Calculated properties

TiGeSe6 (C2/m, #12) by r2SCAN+rVV10 => bulk modulus divided by modulus of rigidity 1.63, longitudinal wave velocity 3.20 km/s, speed of sound (transverse waves) 1.86 km/s, average sound velocity 2.06 km/s, Debye temperature T_D 214 K, κ_ph,min 0.47 W m-1 K-1
Ga5Ni2Sr (Immm, #71) by DFT (r2SCAN) (remark: metallic, and in good metals electrons carry most of the heat) => bulk modulus divided by modulus of rigidity 1.55, longitudinal wave velocity 4.71 km/s, speed of sound (transverse waves) 2.78 km/s, average sound velocity 3.08 km/s, Debye temperature T_D 355 K, κ_ph,min 0.86 W m-1 K-1
Sc2NiCuC (P4/mmm) by DFT (r2SCAN) (remark: metallic, and in good metals electrons carry most of the heat) => bulk modulus divided by modulus of rigidity 2.02, longitudinal wave velocity 6.54 km/s, speed of sound (transverse waves) 3.57 km/s, average sound velocity 3.98 km/s, Debye temperature T_D 483 K, κ_ph,min 1.3 W m-1 K-1
Mg2Ca3Sb4 (C2/m, #12) by r2SCAN+rVV10 (remark: metallic, and in good metals electrons carry most of the heat) => bulk modulus divided by modulus of rigidity 1.73, longitudinal wave velocity 4.06 km/s, speed of sound (transverse waves) 2.32 km/s, average sound velocity 2.58 km/s, Debye temperature T_D 250 K, κ_ph,min 0.52 W m-1 K-1
La6Sb5As (C2/m, #12) by r2SCAN+rVV10 (remark: metallic, and in good metals electrons carry most of the heat) => bulk modulus divided by modulus of rigidity 1.70, longitudinal wave velocity 4.12 km/s, speed of sound (transverse waves) 2.37 km/s, average sound velocity 2.63 km/s, Debye temperature T_D 242 K, κ_ph,min 0.47 W m-1 K-1
Chevrel-phase Mo6NdSe8 by DFT (r2SCAN) (remark: metallic, and in good metals electrons carry most of the heat) => bulk modulus divided by modulus of rigidity 1.97, longitudinal wave velocity 4.26 km/s, speed of sound (transverse waves) 2.34 km/s, average sound velocity 2.61 km/s, Debye temperature T_D 282 K, κ_ph,min 0.65 W m-1 K-1
In5IrCa (P4/mmm, #123) by DFT (r2SCAN) (remark: metallic, and in good metals electrons carry most of the heat) => bulk modulus divided by modulus of rigidity 1.90, longitudinal wave velocity 3.75 km/s, speed of sound (transverse waves) 2.08 km/s, average sound velocity 2.32 km/s, Debye temperature T_D 242 K, κ_ph,min 0.54 W m-1 K-1
ZnLi2GeO4 (Pc, #7) by DFT (r2SCAN) => bulk modulus divided by modulus of rigidity 2.00, longitudinal wave velocity 6.03 km/s, speed of sound (transverse waves) 3.30 km/s, average sound velocity 3.68 km/s, Debye temperature T_D 496 K, κ_ph,min 1.4 W m-1 K-1
AgPt2Y2 (P4/mbm, #127) by DFT (r2SCAN) (remark: metallic, and in good metals electrons carry most of the heat) => bulk modulus divided by modulus of rigidity 2.99, longitudinal wave velocity 3.82 km/s, speed of sound (transverse waves) 1.84 km/s, average sound velocity 2.07 km/s, Debye temperature T_D 221 K, κ_ph,min 0.54 W m-1 K-1
Ba8Bi5S (I-4) by r2SCAN+rVV10 (remark: metallic, and in good metals electrons carry most of the heat) => bulk modulus divided by modulus of rigidity 1.95, longitudinal wave velocity 2.69 km/s, speed of sound (transverse waves) 1.48 km/s, average sound velocity 1.65 km/s, Debye temperature T_D 143 K, κ_ph,min 0.27 W m-1 K-1
Sc4RhZn3 (Pmmm) by DFT (r2SCAN) (remark: metallic, and in good metals electrons carry most of the heat) => bulk modulus divided by modulus of rigidity 1.99, longitudinal wave velocity 5.32 km/s, speed of sound (transverse waves) 2.92 km/s, average sound velocity 3.25 km/s, Debye temperature T_D 370 K, κ_ph,min 0.90 W m-1 K-1
ScTi2Se4 (C2/m) by DFT (r2SCAN) => bulk modulus divided by modulus of rigidity 1.61, longitudinal wave velocity 4.92 km/s, speed of sound (transverse waves) 2.87 km/s, average sound velocity 3.18 km/s, Debye temperature T_D 341 K, κ_ph,min 0.77 W m-1 K-1